{"formula": "amorphous SiO2 with 4.1×10¹⁴ OH/cm²", "case": "reaction Hthd → thd* + H* (by O-H scission, opening one of the surface's Si-O bonds; Hthd = 2,2,6,6-tetramethyl-3,5-heptanedione (enol)), 1.45 nm² cell, gas at 10 Pa", "xc": "transition-state theory on r²SCAN+rVV10", "remark": "this method missed its lab check on sticking probabilities; one patch of a glass that a learned potential made; the product can fall back, so it assumes a further step that takes 1 s; the slab has a lower form; with estimated vibrations", "log10(r_net / s⁻¹) per site at 150 °C, competing reactions neglected": -8.7, "log10(r_net / s⁻¹) per site at 250 °C, competing reactions neglected": -10.0, "log10(r_net / s⁻¹) per site at 350 °C, competing reactions neglected": -10.9, "log10(r_net / s⁻¹) per site at 450 °C, competing reactions neglected": -11.5}